We ran r2SCAN with HSE06 band edges on Li replacing Sr (Li_Sr) in orthorhombic Sr2BN2F (#62) (4c position, (x, y, z) = (0.18, 0.25, 0.52)) (remark: further charges may be stable) and found that its no. of unpaired e⁻ (charge 0) is 1 and its no. of unpaired e⁻ (charge -1) is 0.00. When a (10-10)-oriented surface of hexagonal TmIrSn (#189) (terminated by Tm over Ir) is calculated with r²SCAN, the tensile surface stress τ averaged over in-plane directions is 1.7 N/m. When the H–vacancy complex (H_i–Vac_Ge) in zinc-blende Si0.5Ge0.5 (#216) (compositionally ordered alloy) is calculated with r²SCAN (remark: v_Ge–H_i(-2) can rearrange into a lower defect; v_Ge–H_i(-3) can rearrange into a lower defect; at or just beyond a band edge in HSE06), the trap level Et − Ev (2−/3−) is 1.01 eV. We ran r2SCAN+rVV10 on a (01-1)-oriented surface of triclinic C18H10N4O4Zn (#2) (terminated by H (out of OH) over H (out of ZnCH), C, C, H, a half-occupied layer of C, N, ZnC (out of ZnCH), C, O (out of OH) and N) and found that its offset of occupied surface levels above the VB edge is 0.35 eV, its unoccupied surface-state depth (Ec − Ess) is 0.31 eV and its tensile surface stress τ averaged over in-plane directions is 0.1 N/m. When the (110) surface of Pr5GeSi2 (I4/mcm) (ending in half a plane of Pr2Ge2 over 2 Pr) is calculated with r²SCAN, the tensile surface stress τ averaged over in-plane directions is 0.7 N/m. When Al on Mg's site in MgZnO2 (P3m1) (in the growth that favours it most) is calculated with r2SCAN with HSE06 band edges, the charge-state +1 formation energy (EF at the VB maximum) is -2.70 eV and the charge-state 0 formation energy (EF at the VB maximum) is 0.76 eV. We ran r2SCAN with HSE06 band edges on Li replacing Mg (Li_Mg) in cubic Mg6GeO8 (#225) (remark: further charges may be stable) and found that its zero-phonon energy for electron capture at a centre of charge 0 is 4.51 eV, its E_rel (e⁻ capture at q = 0) is 1.39 eV, its average phonon energy ⟨ħω⟩ for electron trapping at a defect of charge 0 is 66 meV, its lower limit of the Huang-Rhys parameter for electron capture at q = 0 is 21.0, its classical barrier for nonradiative electron capture in the 0 charge state is 1.75 eV and its Eem (radiative e⁻ capture, initial charge 0) is 3.12 eV. When a (111)-oriented surface of cubic tetracobalt nitride (#221) (terminated by 4 Co over N) is calculated with r²SCAN, the workfunction is 5.07 eV. We ran r2SCAN+rVV10 with HSE06 band edges on Mg replacing Cu (Mg_Cu) in orthorhombic La2CuGaSe5 (#36) (at the defect's most favorable μ limit) (remark: further charges may be stable) and found that its formation energy (EF = Eg/2) is -0.27 eV. When a vacant Ga site (Vac_Ga) in LiGaSi2O6 clinopyroxene (#15) is calculated with r2SCAN with HSE06 band edges (remark: The perfect crystal gains by a distortion that a defect or a carrier set off in another calculation, so it is probably unstable at 0 K, and these numbers are for the undistorted form), the zero-phonon energy for electron capture at a centre of charge -2 is 2.94 eV, the E_rel (e⁻ capture at q = -2) is 1.38 eV, the average phonon energy ⟨ħω⟩ for electron trapping at a defect of charge -2 is 91 meV, the lower limit of the Huang-Rhys parameter for electron capture at q = -2 is 15.2, the classical barrier for nonradiative electron capture in the -2 charge state is 0.44 eV and the Eem (radiative e⁻ capture, initial charge -2) is 1.56 eV. We ran r2SCAN+rVV10 with HSE06 band edges on Li on Mg's site in Cu2MgSiTe3S (Cm) (in the growth that favours it most) and found that its formation energy (EF = Eg/2) is -0.43 eV. When a neutral vacant Si site (Vac_Si) in monoclinic CaPtSi (#14) (silicon-rich environment) is calculated with r²SCAN, the energy of formation is 2.38 eV.